Simulation summary

[GGA-PBE] rhombohedral LiCsClBr (R3m), 0.5 GPa: change in cell volume = -2.988 %
[GGA-PBE] tetragonal MgLi2Sb2O7 (I4/mmm), 12 GPa: change in cell volume = -10.90 %
[rev-vdW-DF2] trigonal SnWTe4 (P3m1), 3 GPa: change in cell volume = -7.513 %
[GGA-PBE] hexagonal GaIn2ScO6 (P-6m2), 2 GPa: change in cell volume = -1.226 %
[GGA-PBE] HfZrSnS6 (P3m1), at 8 GPa: change in cell volume = -9.188 %
[rev-vdW-DF2] rhombohedral Si5C4Sn (R3m), 4.5 GPa: change in cell volume = -3.578 %
[GGA-PBEsol] trigonal AgSbSe2 (P3m1), 2 GPa: change in cell volume = -4.404 %
[GGA-PBEsol] rhombohedral Al4In3P3As4 (R3m), 1.5 GPa: change in cell volume = -2.058 %
[GGA-PBEsol] K5Cl4I (R-3m), at 4 GPa: change in cell volume = -14.66 %
[GGA-PBE] tetragonal MgGeO3 (I4/mcm), 2.5 GPa: change in cell volume = -1.339 %
[PBE+D3(BJ)] 1T-TiSe2 (P-3m1), at 1 GPa: change in cell volume = -2.105 %
[r²SCAN] tetragonal Ni2Pd3CoSi3 (I-4m2), 3 GPa: change in cell volume = -1.672 %
[GGA-PBE] tetragonal TiZrPb2O6 (P4/mmm), 10 GPa: change in cell volume = -5.284 %
[GGA-PBEsol] rhombohedral ZrSi3C2Ge2 (R3m), 12 GPa: change in cell volume = -8.078 %
[GGA-PBEsol] hexagonal InCsO2 (P63/mmc), 8 GPa: change in cell volume = -6.947 %
[GGA-PBE] rhombohedral Al4NiRhMo2 (R-3m), 8 GPa: change in cell volume = -4.320 %
[GGA-PBEsol] rhombohedral Cd2STe (R3m), 0.5 GPa: change in cell volume = -0.987 %
[GGA-PBEsol] tetragonal Sn2PbCaO6 (P4/mmm), 20 GPa: change in cell volume = -9.311 %
[rev-vdW-DF2] Cu2PbSnS5 (P3m1), at 0.5 GPa: change in cell volume = -1.051 %
[GGA-PBEsol] trigonal VTaN2 (P3m1), 1.5 GPa: change in cell volume = -0.591 %
[GGA-PBEsol] Fe2AsBr (P-6m2), at 15 GPa: change in cell volume = -18.04 %
[rev-vdW-DF2] tetragonal GeSnS2 (P4mm), 8 GPa: change in cell volume = -16.39 %
[GGA-PBE] hexagonal Cr2PAs (P-6m2), 3 GPa: change in cell volume = -2.783 %
[rev-vdW-DF2] BiFeO3 (P4mm), at 2 GPa: change in cell volume = -2.265 %
[GGA-PBEsol] Mg3CdZn2O6 (P3m1), at 2.5 GPa: change in cell volume = -1.468 %
[PBE+D3(BJ)] AlB2As3 (P-6m2), at 6 GPa: change in cell volume = -9.360 %
[r²SCAN] AgCu2Al (R3m), at 1.5 GPa: change in cell volume = -1.082 %
[GGA-PBEsol] PbMg3S4 (R3m), at 1.5 GPa: change in cell volume = -2.787 %
[r²SCAN] rhombohedral MoRuN2 (R-3m), 4 GPa: change in cell volume = -1.155 %
[GGA-PBEsol] rhombohedral Sn2BiLiO6 (R3), 4 GPa: change in cell volume = -3.134 %
[PBE+D3(BJ)] tetragonal La2Na2SbCl5 (I4/mmm), 2 GPa: change in cell volume = -8.348 %
[rev-vdW-DF2] hexagonal GeSiC2 (P-6m2), 2 GPa: change in cell volume = -5.854 %